{"formula": "hydroxylated α-Al2O3(0001), with 15.3 bridging OH per nm²", "case": "reaction Ni(CO)4 → Ni(CO)3* + CO (neutral ligand's displacement), 1.37 nm² cell", "xc": "r²SCAN+rVV10", "Bader charge of the reacting O atom at the transition state [e]": -1.48, "Bader charge of the reacting Ni atom at the transition state [e]": 0.61, "Bader charge of the reacting C atom at the transition state [e]": 1.15}